rhombohedral Ba2PtCu intermetallic in R3m, (11-20) facet, film 8.9 angstroms in thickness | r2SCAN+SOC | work function φ: 2.49 eV
orthorhombic ScZr2Bi intermetallic in Cmcm, (001) facet, film 6.4 angstroms in thickness | PBEsol | work function φ: 3.60 eV
orthorhombic La2Ir2Ni intermetallic in Immm, (100) facet, film 6.4 angstroms in thickness | r2SCAN+rVV10 | work function φ: 3.04 eV
rhombohedral Sn2Se3 (tin selenide) in R-3c, (0001) facet, film 9.7 angstroms in thickness | TM (remark: doubtful: the cell isn't fully relaxed) | work function φ: 4.62 eV
orthorhombic Zr2Pd2Au intermetallic in Cmcm, (001) facet, film 4.9 angstroms in thickness | HSE06 | work function φ: 3.85 eV
Rh3Cu in P-6m2, (11-20) surface, 5.3 Å film | r2SCAN | work function φ: 4.63 eV
cubic TaTcIrAl intermetallic in F-43m, (110) facet, film 8.7 angstroms in thickness | r2SCAN+SOC | work function φ: 4.69 eV
hexagonal W3MoC4 (tungsten molybdenum carbide) in P-6m2, (11-20) facet, film 5.8 angstroms in thickness | PBEsol | work function φ: 4.63 eV
cubic LaPt intermetallic in Fm-3m, (110) facet, film 8.4 angstroms in thickness | PBEsol | work function φ: 3.39 eV
orthorhombic TaNi5 intermetallic in Cmmm, (100) facet, film 3.6 angstroms in thickness | vdW-DF3-opt1 | work function φ: 4.91 eV
trigonal VHfNbC3 (vanadium hafnium niobium carbide) in P3m1, (11-20) facet, film 9.4 angstroms in thickness | PBEsol | work function φ: 3.83 eV
orthorhombic Pd4Au3 intermetallic in Immm, (010) facet, film 5.9 angstroms in thickness | HISS | work function φ: 5.25 eV
cubic HfFe2Ge (hafnium iron germanide) in Fm-3m, (110) facet, film 4.2 angstroms in thickness | PBEsol | work function φ: 3.94 eV
tetragonal Ta2W2VC5 (tantalum tungsten vanadium carbide) in I4/mmm, (110) facet, film 8.7 angstroms in thickness | HISS | work function φ: 3.93 eV
CeSi2 in I41/amd, (110) surface, 8.6 Å film | BEEF-vdW | work function φ: 3.91 eV
monoclinic Ta3Mo8 intermetallic in C2/m, (100) facet, film 11.3 angstroms in thickness | r2SCAN | work function φ: 3.64 eV